Simulation summary

Q: What does r2SCAN give for an O atom (bonded to 2 In and 1 Ga; 3.43 Å from the defect) at interstitial H (charge +1; as a hydroxyl; nearest metals Ga at 2.4 Å, Ga at 2.5 Å, Ga at 2.6 Å, Ga at 2.6 Å and In at 2.7 Å) in amorphous mixed oxide of indium, gallium and zinc in the atomic proportions 1:4:1 (remark: such values missed their lab check; a learned potential made the glass; the sign means little, as η is near 1)?
A: The ¹⁷O QCC (C_Q) is -4.17 MHz and the quadrupole asymmetry parameter η is 0.95.

Q: What does r2SCAN give for an O atom (bonded to 1 In, 1 Ga and 1 Zn; 3.96 Å from the defect) at interstitial H (charge +1; as a hydroxyl; nearest metals In at 2.5 Å, Ga at 2.6 Å, Ga at 2.7 Å, Zn at 2.7 Å and In at 3.0 Å) in glassy InGaZnO4 (remark: such values missed their lab check; a learned potential made the glass)?
A: The ¹⁷O QCC (C_Q) is 4.50 MHz and the quadrupole asymmetry parameter η is 0.09.

Task: estimate the PBEsol result for the perovskite compound CaZrO3 (0% biaxial strain in the (001) film plane, Pnma symmetry, axes of the pseudocubic cell with a ≤ b) (remark: the same calculation in PBEsol on the r2SCAN+rVV10 structure missed its lab check).
Answer: high-frequency dielectric constant along a 4.71, optical dielectric constant along the b axis 4.63 and cc component of the high-frequency dielectric tensor ε∞ 4.71

Task: estimate the optB88-vdW//r2SCAN+rVV10 result for the reaction Ru(tmm)(CO)3 → Ru(tmm)(CO)2* + CO* (Ru(tmm)(CO)3 = tricarbonyl(trimethylenemethane)ruthenium) at a full inhibitor layer of butanethiol (bound by BuSH → C4H9S* + ½ H2; 5.4 per nm²), less one molecule per cell, on clean Pt(111) surface (slab cell with a surface area of 1.67 nm²) (remark: not checked against measurements).
Answer: ΔEr for forming the adsorbed products from the non-interacting reactants -0.36 eV

Q: What does HSE06 on r2SCAN geometries give for an O atom (bonded to 1 In and 3 Zn; 2.97 Å from the defect) at an O vacancy (charge 0; the missing O was bonded to 4 In; nearest metals In at 1.7 Å, In at 2.2 Å, In at 2.3 Å, In at 2.6 Å and Zn at 3.1 Å) in amorphous oxide of In and Zn in the atomic ratio 1:1 (remark: such values missed their lab check; a learned potential made the glass; includes a lasting rearrangement of the glass)?
A: The ¹⁷O QCC (C_Q) is 3.15 MHz.

Task: estimate the rev-vdW-DF2 result for cyclo[CH(SiH2)CHCHCHCH] adsorbed on Sc/Si-terminated ScSi(010) (axes c < a < b) (remark: the program warned about an electronic state).
Answer: d_min(Si–Sc), adsorbate Si to surface Sc 2.79 Å, d_min(H–Sc), adsorbate H to surface Sc 2.08 Å, d_min(C–Sc), adsorbate C to surface Sc 2.63 Å, longest Si-H bond length in the adsorbate 1.57 Å, Si–C bond length in the adsorbate 1.99 Å and longest carbon-carbon bond length in the adsorbate 1.49 Å

Task: estimate the TASK result for model 2 of the a-SiO2/a-InGaZnO4 interface with a nearby oxygen vacancy (distance to interface 1 = 1.2 Å, in a-InGaZnO4, nearest neighbors 1 × In, 2 × Zn) (remark: one site in one model; shallow levels aren't counted; the defect moves or rebonds away from this site; a nearby site is lower; a lower structure may be missing).
Answer: lowest-formation-energy charge state with the Fermi level at the valence band edge of amorphous InGaZnO4 2 e and stable defect charge for the Fermi level at the bottom of the conduction band of amorphous InGaZnO4 0.00 e

Task: estimate the HSE06 result for a silicon dangling bond with back bonds to two silicon atoms and one oxygen atom near the interface of HfO2/nitrided SiO2 on (001) silicon (interface 4 (lower Si(001) face in contact with SiO2), 0.4 Å into the Si) (remark: one site in one model).
Answer: total spin moment in charge state +1 0.00 Bohr magnetons, shortest bond length of the Si atom, to O, charge state +1 1.612 Å and Q(Si) from IAO analysis, charge state +1 0.85 e

Q: What does harmonic transition-state theory on rev-vdW-DF2 give for the reaction CH2OH* → HCHO* + H* on Ru/Si-terminated CsCl-type RuSi(110) (remark: this method missed its lab check on barriers)?
A: The 200 °C forward rate constant, log10(k/s⁻¹) is 7.5, the 300 °C forward rate constant, log10(k/s⁻¹) is 8.4, the 400 °C forward rate constant, log10(k/s⁻¹) is 9.0 and the 300 °C reverse rate constant per site at unit coverages, log10(k/s⁻¹) is 5.7.

Q: What does PBEsol ΔSCF on r2SCAN+rVV10 geometries give for a Cl atom (in Cl3Ti; bonded to Ti) of reacted TiCl4 (split into Cl3Ti (on Hf and O) and Cl (on Hf)) on bare m-HfO2(001) surface (adsorbate coverage of 0.95 per nm²) (remark: its lab check passed, but had no case like this; the surface is metastable, as it has a lower form; other products may be lower)?
A: The Cl 2p3/2 BE (vs. E_vac of the adsorbate-free surface, one-point calibration to experiment) is 204.40 eV.

Q: What does ωB97M-V//r2SCAN+rVV10 give for the ligand transfer F* + GeCl4 → Cl* + GeFCl3, which hands Cl to a top Si atom (originally bonded to 3 O and 1 F) on α-cristobalite SiO2(101) with an F coverage of 4.9 nm⁻² (A = 1.63 nm² per surface cell) (remark: not checked against measurements)?
A: The adsorption energy of the reactant in the initial state, negative when bound is -0.40 eV, the energy of the separated products relative to the separated reactants is 0.60 eV, the final-state energy before desorption, relative to the separated reactants is 0.31 eV and the desorption energy (E_des) of the gas-phase product is 0.29 eV.

Q: What does r2SCAN+rVV10 give for the etch step (*Si)2SiCl2 + H(g) → (*Si)SiHCl2 + *Si• (H• breaking the Si-Si back bond; once the site has reacted with 1 Cl2) on (2×1) Si(100) with Cl on every dimer atom, one each (A = 1.18 nm² per surface cell) (remark: includes the strain of a crowded layer)?
A: The change in zero-point energy on adsorption, before reaction is 0.02 eV and the zero-point energy correction to the reaction energy, from separated reactants to product is 0.22 eV.

Q: What does RPBE//rev-vdW-DF2 give for c-[C(CCH)CHCH(O)CHCH]* + O* → c-[C(CC)CHCH(O)CHCH]* + OH* on Ru(10-11) (remark: not checked against measurements)?
A: The reaction energy with each species adsorbed separately is 0.59 eV.

Task: estimate the ωB97M(2) with measured sublimation enthalpies and rev-vdW-DF2's formation energy of the solid result for the reaction NiCp2(g) + SiH3CH3(g) → NiSi(s) + 2 CpH(g) + 1/2 C2H4(g) + H2(g) (remark: the same calculation in ωB97M-V missed its lab check).
Answer: reaction enthalpy at 298 K -0.12 eV

Task: estimate the RPBE//rev-vdW-DF2 result for Ir(acac)(CO)2 adsorbed on Ir(111) precovered with 2.5 acac per nm² (1.61 nm² cell, acac: acetylacetonate) (remark: a rough estimate, and no saddle; the path's top lies elsewhere).
Answer: penetration energy of the molecule through the preadsorbed layer vs. gas phase 4.06 eV

Q: What does PBEsol give for an interstitial molybdenum atom (Mo_i) in AlN (electrically neutral) (remark: from a small supercell, whose images affect the defect strongly)?
A: The on-site spring constant k_min of molybdenum in the most compliant direction is 28.2 eV/Å², the intermediate principal on-site spring constant k_mid of molybdenum is 49.1 eV/Å² and the on-site spring constant k_max of molybdenum in the direction of greatest stiffness is 49.1 eV/Å².

Task: estimate the RPBE//rev-vdW-DF2 result for CHOH adsorbed on CoSi2(110) exposing both Co and Si atoms (remark: the same calculation in rev-vdW-DF2 missed its lab check).
Answer: reaction energy to form it from the gases CH4, H2O and H2 1.93 eV

Task: estimate the ωB97M-V/SMD//B3LYP-D4 result for the breaking of the Si-N bond by OH⁻(aq) in SiN_x modeled as the cluster Si(NHSiH3)3-NH2 (1 M etchant, 3 more waters treated explicitly, associative channel) (remark: this method missed its lab check).
Answer: electronic energy ΔE of the prereaction complex referenced to the free reactants -36.8 kJ mol⁻¹, TS1 electronic energy relative to the free reactants (Si-O bond forms) -17.3 kJ mol⁻¹, electronic energy of adduct IM1 with respect to the separated reactants -55.9 kJ mol⁻¹, electronic energy ΔE of the second TS (transfer of H) measured from the separated reactants -44.8 kJ mol⁻¹, electronic energy change on forming the second intermediate (an adduct) from the isolated reactants -72.3 kJ mol⁻¹ and electronic energy of the third transition state (Si–N bond breaking with hydrogen transfer) with respect to the isolated reactants -62.7 kJ mol⁻¹

Q: What does r2SCAN give for indium and niobium co-doped tetragonal-phase HfO2 (P42/nmc), at 6.25% and 6.25% of cation sites, respectively (σ = 0, single SQS configuration, Hf28In2Nb2O64) (remark: not checked against measurements; the tetragonal cell is distorted, and is tetragonal only on average)?
A: The short lattice constant of the pseudocubic cell is 5.072 Å, the bpc (apc ≤ bpc ≤ cpc) is 5.077 Å and the maximum pseudocubic lattice parameter is 5.223 Å.

Task: estimate the rev-vdW-DF2 result for an adlayer of NO on Si-terminated Mo3Si(110) (1.35 nm² cell) (remark: not checked against measurements; at best metastable in rev-vdW-DF2; a forced packing, past saturation).
Answer: average adsorption energy per adsorbate at a coverage of 17.7 nm⁻² (negative if bound) -1.14 eV

Task: estimate the HSE06 on r2SCAN geometries result for a Ga atom (neighbours O at 1.86, 1.92, 1.92 and 1.94 Å; nearest metal Ga at 2.83 Å; 2.12 Å from the defect) at an O vacancy (charge +1; the missing O was bonded to 3 Ga and 1 Zn; nearest metals Ga at 1.7 Å, Ga at 2.1 Å, Ga at 2.1 Å, Zn at 2.7 Å and Ga at 3.5 Å) in amorphous oxide of Ga and Zn in the atomic ratio 5:1 (remark: not checked against measurements; a learned potential made the glass; this method's Ga and In couplings were 30 to 70% too small in two measured radicals; the isotropic part lacks core polarization; this form is never the stable one in HSE06).
Answer: ⁶⁹Ga isotropic hyperfine coupling constant 210 MHz, gallium-69 principal hyperfine value of least magnitude 180 MHz, intermediate-magnitude principal value of the ⁶⁹Ga hyperfine tensor 184 MHz and principal value of A(⁶⁹Ga) with the largest magnitude 268 MHz

Task: estimate the RPA@PBEsol//r2SCAN+rVV10 result for acetylacetone (enol) adsorbed on hydroxylated monoclinic ZrO2(-111), with 4.5 bridging OH per nm² (non-dissociative adsorption, θ = 0.75 nm⁻²) (remark: not checked against measurements; at best metastable, as a reacted form is lower in r2SCAN+rVV10; a bond of the surface opens).
Answer: adsorption energy (negative if bound) -1.19 eV

Task: estimate the B2GP-PLYP-D3(BJ)//ωB97X-D3(BJ) result for gaseous NiPr (name: isopropylnitrene).
Answer: adiabatic EA 0.24 eV

Q: What does detailed balance with unit sticking on RPBE//rev-vdW-DF2 give for H2O adsorbed on Al3Sc(111) exposing both Al and Sc atoms (remark: the same calculation in rev-vdW-DF2 missed its lab check on binding energies)?
A: The log10(k_des/s⁻¹) at 200 °C is 10.9, the log10(k_des/s⁻¹) at 300 °C is 11.4 and the log10(k_des/s⁻¹) at 400 °C is 11.8.